DFT results

When LuRuO4 in C2/c, #15 is calculated with DFT (r2SCAN), the volume per atom is 11.4 Å³/atom.
We ran DFT (PBE) on Li2YCuAs2 in P3m1, #156 and found that its volume per atom is 16.9 Å³/atom.